Calculated properties

cubic Mg3CdTe4 (P-43m), spin polarization neglected / r2SCAN+rVV10 / volumetric mass density: 4.29 g/cm³ / energy of cohesion: 3.00 eV per atom
Sb2Se2S (Pnma), (100) surface / r2SCAN+rVV10 / IP: 5.32 eV
rhombohedral PrMg2Ni9 (R-3m), (10-11) face / r²SCAN / surface energy γ: 1.82 J/m^2
Cu2Ga2TeSe3 (C2), (110) surface / r2SCAN+rVV10 / surface energy γ: 0.58 J/m^2
Ti2VPt5 (Ibam), (211) surface / r²SCAN / E_vac − EF: 4.48 eV
NiAs-type CuSn, (11-22) face / RPBE / RPBE ΔE_ads(*H): 0.29 eV / energy of adsorption of OH (GGA-RPBE): 0.22 eV / ΔE_H* − ΔE_OH* from RPBE: 0.07 eV
tetragonal Pt7CdGe2 (I4/mmm), (001) face / r²SCAN / surface energy γ: 1.43 J/m^2
SrCu2GeS4 (P3221) / r²SCAN / ΔHf: -0.94 eV per atom
monoclinic CuCd8In15Br32 (Cm) / HSEsol / ΔHf: -0.80 eV per atom
tetragonal Hf2Cu2Ga3 (I4/mmm), (110) face / r²SCAN (remark: on (110), next to Hf) / r2SCAN dissociative adsorption energy of H2O (adjacent fragments): -2.26 eV
trigonal Ag2InAlO4 (P-3m1) / HSE06 / theoretical band-gap energy: 2.05 eV
monoclinic AlSn16(BF4)7F28 (Cm) / r2SCAN+rVV10 / volumetric mass density: 4.17 g/cm³ / E_compound − E_competing phases: 14 meV atom⁻¹ / energy of cohesion: 4.67 eV per atom
Ga15BAs12P4 (R3m) / r2SCANh / theoretical electronic band gap Eg with SOC included: 1.70 eV / volumetric mass density: 5.07 g/cm³ / E_compound − E_competing phases: 51 meV atom⁻¹
Cr11Si24Sb (F222) / r2SCANh / ΔHf: 0.11 eV per atom
tetragonal Ti4NbC4 (I4/m) / r²SCAN / theoretical band-gap energy: 0.00 eV
tetragonal MgCd4O5 (I4/m) / r²SCAN / mean atomic volume: 12.4 Å3/atom